Ni2Mn3V(PO4)6 (P1) by r2SCAN+U → elastic constant (C11) 234 GPa, elastic constant (C12) 106 GPa, elastic constant (C13) 107 GPa, elastic constant (C22) 216 GPa, elastic constant (C23) 107 GPa, elastic constant (C33) 233 GPa